Calculated properties

DFT-r2SCAN gives neutral yttrium on the iridium site in cubic SrYIr₄ in F4̄3m (simulation box of 24 atoms) a mean outward shift of the defect site's first shell of neighbours of 0.079 Å and a largest shift of a host atom of 0.157 Å.